Calculated properties

According to r²SCAN, Mo6Ni16Ge7 (space group Fm-3m) has a theoretical density of 9.41 g/cm³, an E_coh of 4.85 eV per atom and an electronic density of states at the Fermi level N(EF) of 0.893 per eV per atom.
According to rev-vdW-DF2, MoTeSe (space group P321) has a theoretical density of 6.99 g/cm³ and a decomposition energy ΔEd (compound minus competing phases) of 44 meV/atom.